Computed values

SrPd2(110) (Fd-3m)/SiGe(110) (F-43m) by r2SCAN+rVV10 (remark: this method failed a lab check: work of separation) => separation work 2.62 J/m²
single-layer h-BN contacted by ZrC(100) by r2SCAN+rVV10 => unrelaxed W_sep 0.390 J/m², height of the monolayer above the substrate surface 3.418 Å, contact work function 3.882 eV, shift of the vacuum level caused by the 2D overlayer -0.478 eV
Zr3Ir/6H-SiC(000-1) interface by r2SCAN with HSE06 band edges (remark: this method failed its lab check) => Schottky barrier Φ_n 1.27 eV, Schottky barrier Φ_p 1.64 eV
V2O5(001) (P2_1/m)/La2O2Te(101) (I4/mmm) heterojunction by r2SCAN+rVV10 with HSE06 band edges => ΔE_v (film relative to the substrate) -2.77 eV, ΔE_c (film relative to the substrate) -2.56 eV
YF3(010)/AgMg(110) interface by r2SCAN+rVV10 with HSE06 band edges => Schottky barrier Φ_n 2.87 eV
Nb3Au/BP(001) interface by r2SCAN with HSE06 band edges (remark: this method failed its lab check) => Schottky barrier Φ_n 1.04 eV, Schottky barrier Φ_p 0.91 eV
ScAl3/AlN(0001) interface by r2SCAN with HSE06 band edges (remark: this method failed its lab check) => Schottky barrier Φ_n 2.24 eV, Schottky barrier Φ_p 3.37 eV
anatase-structured TiO2(101)/NiAl(110) interface by r2SCAN+rVV10 with HSE06 band edges => Schottky barrier Φ_n 0.13 eV
Ag3AsSe3(11-20) (R3c)/MoO3(100) (Pnma) by r2SCAN+rVV10 => separation work 0.31 J/m², shortest film–substrate distance 2.30 Å, interfacial dipole energy -1.50 eV
La2SiO5(−101)/Mo(110) interface by r2SCAN+rVV10 with HSE06 band edges => Schottky barrier Φ_n 2.17 eV
film of largely disordered CdPt on a-HfO2, interfacial oxygen 4.5 nm⁻² by r2SCAN with HSE06 band edges (remark: a learned potential made the glass; doubtful) => Schottky barrier Φ_p 2.483 eV
Ca(OH)2(0001) (P-3m1)/single-layer InSe by r2SCAN+rVV10 (remark: this method missed its lab check) => film material's bulk k-value (static, out-of-plane) 4.34, bulk high-frequency dielectric constant of the film material along the film normal 2.49
amorphous SiO2/largely crystalline HfO2 with an oxide layer of 50% Be and 50% In by r2SCAN with HSE06's opening (remark: a learned potential made the glass) => calculated energy gap of the slab 4.292 eV
Fm-3m TaC(100) on P63/m Si3N4(10-10) by r2SCAN+rVV10 => shortest film–substrate distance 1.92 Å, interfacial dipole energy -1.90 eV
F-43m CuI(100) on I-42d MgSiAs2(001), fit 2 by r2SCAN+rVV10 with HSE06 band edges (remark: not checked against measurements) => ΔE_v (film relative to the substrate) 0.57 eV, ΔE_c (film relative to the substrate) 1.37 eV
TaNi3(001) (Pmmn)/Mg3NF3(100) (Pm-3m) by r2SCAN+rVV10 => shortest film–substrate distance 2.01 Å, interfacial dipole energy 1.89 eV